r2SCAN predicts that Mg₂AuBi intermetallic [P4/mmm] has a volume-normalized absorption cross section of a small nanosphere in water (400–700 nm) of 16 μm²/μm³ and a volume-normalized absorption cross section of a small nanosphere in water (700–1350 nm) of 1.9 μm²/μm³.

r2SCAN predicts that sodium platinum fluoride (NaPtF₆) [R-3] has a volume-normalized absorption cross section of a small nanosphere in water (400–700 nm) of 11 μm²/μm³ and a volume-normalized absorption cross section of a small nanosphere in water (700–1350 nm) of 0.02 μm²/μm³.

r2SCAN predicts that TiPd₈ intermetallic [I4/mmm] has a volume-normalized absorption cross section of a small nanosphere in water (400–700 nm) of 10 μm²/μm³ and a volume-normalized absorption cross section of a small nanosphere in water (700–1350 nm) of 3.6 μm²/μm³.

r2SCAN predicts that hafnium platinum silicide (HfPtSi₂) [Cmcm] has a volume-normalized absorption cross section of a small nanosphere in water (400–700 nm) of 15 μm²/μm³ and a volume-normalized absorption cross section of a small nanosphere in water (700–1350 nm) of 4.2 μm²/μm³.

r2SCAN predicts that Nb4AlB [P4/mcc] has a volume-normalized absorption cross section of a small nanosphere in water (400–700 nm) of 12 μm²/μm³ and a volume-normalized absorption cross section of a small nanosphere in water (700–1350 nm) of 3.4 μm²/μm³.

r2SCAN predicts that ordered Ta₀.₅Nb₀.₅Sb₂ [Cm] has a volume-normalized absorption cross section of a small nanosphere in water (400–700 nm) of 7.3 μm²/μm³ and a volume-normalized absorption cross section of a small nanosphere in water (700–1350 nm) of 2.8 μm²/μm³.

r2SCAN gives scandium titanium platinum nitride (Sc₂TiPtN) [P4/mmm] a volume-normalized absorption cross section of a small nanosphere in water (400–700 nm) of 15 μm²/μm³ and a volume-normalized absorption cross section of a small nanosphere in water (700–1350 nm) of 8.1 μm²/μm³.

r2SCAN gives zirconium nitride (Zr₂N) [P-3m1] a volume-normalized absorption cross section of a small nanosphere in water (400–700 nm) of 17 μm²/μm³ and a volume-normalized absorption cross section of a small nanosphere in water (700–1350 nm) of 5.9 μm²/μm³.

r2SCAN predicts that SmZnSn intermetallic [P6₃/mmc] has a volume-normalized absorption cross section of a small nanosphere in water (400–700 nm) of 13 μm²/μm³ and a volume-normalized absorption cross section of a small nanosphere in water (700–1350 nm) of 3.1 μm²/μm³.

r2SCAN gives calcium ruthenium iridium silicide (Ca₂RuIrSi₂) [P-4m2] a volume-normalized absorption cross section of a small nanosphere in water (400–700 nm) of 20 μm²/μm³ and a volume-normalized absorption cross section of a small nanosphere in water (700–1350 nm) of 4.7 μm²/μm³.

r2SCAN+rVV10 gives Rh₂STe₃Y₆ [C2/m] a volume-normalized absorption cross section of a small nanosphere in water (400–700 nm) of 11 μm²/μm³ and a volume-normalized absorption cross section of a small nanosphere in water (700–1350 nm) of 12 μm²/μm³.

r2SCAN gives Ca₇Pt₂Ag₂ intermetallic [Imm2] a volume-normalized absorption cross section of a small nanosphere in water (400–700 nm) of 42 μm²/μm³ and a volume-normalized absorption cross section of a small nanosphere in water (700–1350 nm) of 5.2 μm²/μm³.

r2SCAN predicts that ordered La₃In₀.₅Al₀.₅ [P4/mmm] has a volume-normalized absorption cross section of a small nanosphere in water (400–700 nm) of 16 μm²/μm³ and a volume-normalized absorption cross section of a small nanosphere in water (700–1350 nm) of 3.7 μm²/μm³.

r2SCAN gives strontium gallium germanide (Sr₂GaGe) [Amm2] a volume-normalized absorption cross section of a small nanosphere in water (400–700 nm) of 14 μm²/μm³ and a volume-normalized absorption cross section of a small nanosphere in water (700–1350 nm) of 5.5 μm²/μm³.

r2SCAN predicts that Sc3TiRu4 [P4/mmm] has a volume-normalized absorption cross section of a small nanosphere in water (400–700 nm) of 11 μm²/μm³ and a volume-normalized absorption cross section of a small nanosphere in water (700–1350 nm) of 8.6 μm²/μm³.

r2SCAN gives Ca₂Pd₃Au₄ intermetallic [Fmmm] a volume-normalized absorption cross section of a small nanosphere in water (400–700 nm) of 21 μm²/μm³ and a volume-normalized absorption cross section of a small nanosphere in water (700–1350 nm) of 4.6 μm²/μm³.

r2SCAN gives BaGa2Al2 [P4/nmm] a volume-normalized absorption cross section of a small nanosphere in water (400–700 nm) of 9.9 μm²/μm³ and a volume-normalized absorption cross section of a small nanosphere in water (700–1350 nm) of 4.9 μm²/μm³.

r2SCAN predicts that thorium nickel germanide (ThNi₂Ge₂) [I4/mmm] has a volume-normalized absorption cross section of a small nanosphere in water (400–700 nm) of 17 μm²/μm³ and a volume-normalized absorption cross section of a small nanosphere in water (700–1350 nm) of 7.7 μm²/μm³.

r2SCAN predicts that PdCu₅Zn₄ intermetallic [C2/m] has a volume-normalized absorption cross section of a small nanosphere in water (400–700 nm) of 25 μm²/μm³ and a volume-normalized absorption cross section of a small nanosphere in water (700–1350 nm) of 1.4 μm²/μm³.

r2SCAN gives LaIr intermetallic [P6₃/mmc] a volume-normalized absorption cross section of a small nanosphere in water (400–700 nm) of 11 μm²/μm³ and a volume-normalized absorption cross section of a small nanosphere in water (700–1350 nm) of 6.5 μm²/μm³.

r2SCAN gives lanthanum rhodium zinc boride (LaRh₂Zn₂B) [P4/mmm] a volume-normalized absorption cross section of a small nanosphere in water (400–700 nm) of 16 μm²/μm³ and a volume-normalized absorption cross section of a small nanosphere in water (700–1350 nm) of 6.5 μm²/μm³.

r2SCAN predicts that Nb₂RuIr intermetallic [P4/mmm] has a volume-normalized absorption cross section of a small nanosphere in water (400–700 nm) of 7.8 μm²/μm³ and a volume-normalized absorption cross section of a small nanosphere in water (700–1350 nm) of 5.8 μm²/μm³.

r2SCAN predicts that Pr₂Co₂Al intermetallic [C2/c] has a volume-normalized absorption cross section of a small nanosphere in water (400–700 nm) of 14 μm²/μm³ and a volume-normalized absorption cross section of a small nanosphere in water (700–1350 nm) of 4.0 μm²/μm³.

r2SCAN+rVV10 gives BaTl2Sb [P4mm] a volume-normalized absorption cross section of a small nanosphere in water (400–700 nm) of 10 μm²/μm³ and a volume-normalized absorption cross section of a small nanosphere in water (700–1350 nm) of 2.7 μm²/μm³.